Computed values

Crystal  System  Method  Remark  Result
a-InGaZnO4 (low density, 4.75 g/cc)  Zn atom (bonded to 4 O; 3.72 Å from the defect) at an O vacancy holding two H (charge 0; as two H on metals; the missing O was bonded to 2 In and 1 Zn; nearest metals In at 2.1 Å, In at 2.5 Å, Zn at 2.5 Å, Zn at 2.6 Å and Zn at 3.7 Å)  DFT-r2SCAN  such values missed their lab check; a learned potential made the glass  zinc-67 quadrupolar coupling C_Q -16.4 MHz; quadrupolar asymmetry 0.21
non-crystalline In–Ga–Zn oxide with [In]:[Ga]:[Zn] = 2:2:1  Zn atom (bonded to 5 O at 1.96 to 2.23 Å), no defects, quench #2  LAK on r²SCAN geometries  such values missed their lab check; a learned potential made the glass  zinc-67 quadrupolar coupling C_Q 11.1 MHz
non-crystalline In–Ga–Zn oxide with [In]:[Ga]:[Zn] = 5:1:6  Zn atom (bonded to 4 O; 3.93 Å from the defect) at an O vacancy holding one H (charge +1; as H on metal; the missing O was bonded to 4 In; nearest metals In at 1.9 Å, In at 2.3 Å, In at 2.3 Å, In at 2.4 Å and In at 3.8 Å)  DFT-r2SCAN  such values missed their lab check; a learned potential made the glass  zinc-67 quadrupolar coupling C_Q 13.8 MHz; quadrupolar asymmetry 0.64
amorphous In-Ga-Zn oxide (In:Ga:Zn = 2:1:1)  Zn atom (bonded to 4 O; 2.82 Å from the defect) at an O vacancy (charge +2; the missing O was bonded to 3 In; nearest metals In at 2.2 Å, In at 2.5 Å, Ga at 2.7 Å, Zn at 2.7 Å and Zn at 2.8 Å)  HSE06 on r²SCAN geometries  such values missed their lab check; a learned potential made the glass; includes a lasting rearrangement of the glass  zinc-67 quadrupolar coupling C_Q 25.7 MHz
amorphous Ga-Zn mixed oxide with a molar Ga-to-Zn ratio of 1:5  Zn atom (bonded to 4 O; 3.78 Å from the defect) at interstitial H (charge -1; as H on metal; nearest metals Zn at 1.7 Å, Zn at 1.8 Å, Zn at 2.6 Å, Zn at 3.3 Å and Zn at 3.3 Å)  HSE06 on r²SCAN geometries  such values missed their lab check; a learned potential made the glass; usually not the lowest form at this charge  zinc-67 quadrupolar coupling C_Q 22.0 MHz
non-crystalline In–Ga–Zn oxide with [In]:[Ga]:[Zn] = 2:1:3  Zn atom (bonded to 4 O; 2.40 Å from the defect) at interstitial H (charge -1; as H on metal; nearest metals Ga at 1.7 Å, Zn at 2.0 Å, Zn at 2.4 Å, Zn at 2.8 Å and Zn at 3.2 Å)  HSE06 on r²SCAN geometries  such values missed their lab check; a learned potential made the glass; usually not the lowest form at this charge  zinc-67 quadrupolar coupling C_Q -14.9 MHz
non-crystalline In–Ga–Zn oxide with [In]:[Ga]:[Zn] = 1:1:4  Zn atom (bonded to 4 O at 1.88 to 2.19 Å), no defects, quench #4  HSE06 on r²SCAN geometries  such values missed their lab check; a learned potential made the glass  zinc-67 quadrupolar coupling C_Q -33.1 MHz
amorphous In-Zn oxide (In:Zn = 1:5)  Zn atom (bonded to 4 O; 3.99 Å from the defect) at an O vacancy holding one H (charge +1; as H on metal; the missing O was bonded to 4 Zn; nearest metals Zn at 1.9 Å, Zn at 2.0 Å, Zn at 2.0 Å, Zn at 2.8 Å and Zn at 3.1 Å)  DFT-r2SCAN  such values missed their lab check; a learned potential made the glass  zinc-67 quadrupolar coupling C_Q 24.4 MHz; quadrupolar asymmetry 0.45
amorphous Ga-Zn oxide (Ga:Zn = 1:1)  Zn atom (bonded to 4 O; 3.50 Å from the defect) at an O vacancy holding one H (charge +1; as H on metal; the missing O was bonded to 2 Ga and 1 Zn; nearest metals Zn at 1.9 Å, Ga at 2.1 Å, Ga at 2.2 Å, Ga at 3.2 Å and Zn at 3.2 Å)  DFT-r2SCAN  such values missed their lab check; a learned potential made the glass  zinc-67 quadrupolar coupling C_Q -27.0 MHz; quadrupolar asymmetry 0.63
amorphous In-Ga-Zn oxide (In:Ga:Zn = 4:2:3)  Zn atom (bonded to 3 O and 1 H; to 4 O without the defect; 1.78 Å from the defect) at an O vacancy holding one H (charge -1; as H on metal; the missing O was bonded to 2 In and 2 Zn; nearest metals Zn at 1.8 Å, Zn at 1.9 Å, In at 2.1 Å, In at 2.5 Å and Zn at 3.6 Å)  DFT-r2SCAN  such values missed their lab check; a learned potential made the glass; it may ionize in a larger cell; metals trap two of the electrons, and in HSE06 such forms are almost never as stable as charge +1  zinc-67 quadrupolar coupling C_Q 21.6 MHz; quadrupolar asymmetry 0.80
non-crystalline In–Ga–Zn oxide with [In]:[Ga]:[Zn] = 1:3:2  Zn atom (bonded to 5 O at 2.02 to 2.43 Å), no defects, quench #7  r²SCAN with semicore states  such values missed their lab check; a learned potential made the glass  zinc-67 quadrupolar coupling C_Q -16.3 MHz
amorphous In-Ga-Zn oxide (In:Ga:Zn = 1:2:1)  Zn atom (bonded to 4 O; 3.10 Å from the defect) at an O vacancy holding one H (charge -1; as H on metal; the missing O was bonded to 1 In, 1 Ga and 1 Zn; nearest metals Ga at 1.7 Å, In at 2.1 Å, Zn at 2.5 Å, Ga at 2.9 Å and Ga at 3.1 Å)  LAK on r²SCAN geometries  such values missed their lab check; a learned potential made the glass; it may ionize in a larger cell; metals trap two of the electrons, and in HSE06 such forms are almost never as stable as charge +1; the sign means little, as η is near 1  zinc-67 quadrupolar coupling C_Q -19.0 MHz
non-crystalline In–Ga–Zn oxide with [In]:[Ga]:[Zn] = 2:3:1  Zn atom (bonded to 4 O; 3.02 Å from the defect) at interstitial H (charge +1; as a hydroxyl; nearest metals Ga at 2.4 Å, In at 2.6 Å, In at 2.9 Å, Zn at 3.0 Å and Ga at 3.1 Å)  HSE06 on r²SCAN geometries  such values missed their lab check; a learned potential made the glass; includes a lasting rearrangement of the glass  zinc-67 quadrupolar coupling C_Q -3.8 MHz
amorphous In-Zn mixed oxide with a molar In-to-Zn ratio of 1:3  Zn atom (bonded to 4 O at 1.92 to 2.05 Å), no defects, quench #3  LAK on r²SCAN geometries  such values missed their lab check; a learned potential made the glass  zinc-67 quadrupolar coupling C_Q 27.6 MHz
non-crystalline In–Ga–Zn oxide with [In]:[Ga]:[Zn] = 3:1:2  Zn atom (bonded to 4 O; to 5 O without the defect; 2.66 Å from the defect) at an O vacancy holding one H (charge -1; as H on metal; the missing O was bonded to 2 In and 2 Zn; nearest metals In at 1.3 Å, In at 1.7 Å, In at 2.8 Å, Zn at 3.8 Å and Ga at 3.8 Å)  LAK on r²SCAN geometries  such values missed their lab check; a learned potential made the glass; metals trap two of the electrons, and in HSE06 such forms are almost never as stable as charge +1  zinc-67 quadrupolar coupling C_Q -14.8 MHz
amorphous In-Zn mixed oxide with a molar In-to-Zn ratio of 1:1  Zn atom (bonded to 4 O at 1.90 to 2.13 Å), no defects, quench #3  DFT-r2SCAN  such values missed their lab check; a learned potential made the glass  zinc-67 quadrupolar coupling C_Q 24.2 MHz; quadrupolar asymmetry 0.68